bare silicon (001) surface with a 2×1 reconstruction, band of the rock of SiH2 bonded to Si (mixed with the wag of SiH2 bonded to Si; one mode per cell) at the reacting site after the step Si2H6(g) → Si2H5* + H* (at the two atoms of one dimer (bare Si and bare Si)), A_cell = 2.4 nm² | r2SCAN+rVV10 (remark: the product may have lower forms) | harmonic frequency ω: 523 1/cm
alpha-quartz SiO2 [P3221], B on Si's site next to interstitial Cu, charge +1, C1 symmetry, local vibrational mode: the 3rd highest of 3, in a phonon gap | HSE06 at r2SCAN's lattice (remark: its lab check passed, but had no case like this) | harmonic frequency ω: 955 1/cm